Compound, Symmetry, Case, Functional, Result
(NbxTi1−x)2AlC (x = 0.75), "P63/mmc, hexagonal", randomly substituted solid solution, DFT-r2SCAN, ΔE_mix -14.6 meV/atom; solid-solution interaction parameter W -0.156 eV per shared site; density ρ 5.85 g cm⁻³; relative volume of mixing ΔV_mix/V_Vegard -0.1 %
Ga1.875Sc0.125O3, C2/m, random alloy, DFT-r2SCAN, ΔE_mix 14.7 meV/atom; solid-solution interaction parameter W 0.628 eV per shared site; density ρ 5.76 g cm⁻³; relative volume of mixing ΔV_mix/V_Vegard 0.3 %
Ni0.938Zn0.062O, Fm-3m, random alloy, r2SCAN+U, ΔE_mix 1.5 meV/atom; solid-solution interaction parameter W 0.051 eV per shared site; density ρ 6.79 g cm⁻³; relative volume of mixing ΔV_mix/V_Vegard 0.0 %
WxZr1−xS2 (x = 0.95), "R3m, rhombohedral", randomly substituted solid solution, r2SCAN+rVV10, ΔE_mix 14.4 meV/atom; solid-solution interaction parameter W 0.908 eV per shared site; net magnetic spin moment μ_spin 0.00 μB per atom; density ρ 7.41 g cm⁻³; relative volume of mixing ΔV_mix/V_Vegard -0.8 %
CdxSn1−xSe (x = 0.95), "P63mc, hexagonal", randomly substituted solid solution, r2SCAN+rVV10, ΔE_mix 12.0 meV/atom; solid-solution interaction parameter W 0.505 eV per shared site; density ρ 5.57 g cm⁻³; relative volume of mixing ΔV_mix/V_Vegard -0.4 %
NixCu1−xNb2O6 (x = 0.083), "Pbcn, orthorhombic", randomly substituted solid solution, r2SCAN+U, ΔE_mix -2.3 meV/atom; solid-solution interaction parameter W -0.265 eV per shared site; net magnetic spin moment μ_spin 0.12 μB per atom; density ρ 5.59 g cm⁻³; relative volume of mixing ΔV_mix/V_Vegard 0.6 %
Hf(S1−xOx)2 (x = 0.064), "P-3m1, trigonal", randomly substituted solid solution, r2SCAN+rVV10, ΔE_mix 8.2 meV/atom; solid-solution interaction parameter W 0.204 eV per shared site; density ρ 6.03 g cm⁻³; relative volume of mixing ΔV_mix/V_Vegard 1.6 %
Au(Al1−xGax)2 (x = 0.762), "Fm-3m, cubic", randomly substituted solid solution, DFT-r2SCAN, ΔE_mix 6.7 meV/atom; solid-solution interaction parameter W 0.055 eV per shared site; density ρ 9.43 g cm⁻³; relative volume of mixing ΔV_mix/V_Vegard -0.8 %
Nb0.722Cr0.278Si2, P6222, random alloy, DFT-r2SCAN, ΔE_mix 52.4 meV/atom; solid-solution interaction parameter W 0.784 eV per shared site; net magnetic spin moment μ_spin 0.04 μB per atom; density ρ 5.50 g cm⁻³; relative volume of mixing ΔV_mix/V_Vegard 1.2 %
Bi2Te2Se0.133S0.867, R-3m, random alloy, r2SCAN+rVV10, ΔE_mix 0.9 meV/atom; solid-solution interaction parameter W 0.038 eV per shared site; density ρ 7.38 g cm⁻³; relative volume of mixing ΔV_mix/V_Vegard -0.1 %
Cd0.5Mg0.5SiAs2, I-42d, random alloy, DFT-r2SCAN, ΔE_mix -0.6 meV/atom; solid-solution interaction parameter W -0.010 eV per shared site; density ρ 4.32 g cm⁻³; relative volume of mixing ΔV_mix/V_Vegard 0.0 %
ZrxMn1−xO2 (x = 0.938), "P21/c, monoclinic", randomly substituted solid solution, DFT-r2SCAN, ΔE_mix 23.1 meV/atom; solid-solution interaction parameter W 1.182 eV per shared site; net magnetic spin moment μ_spin 0.06 μB per atom; density ρ 5.73 g cm⁻³; relative volume of mixing ΔV_mix/V_Vegard 0.5 %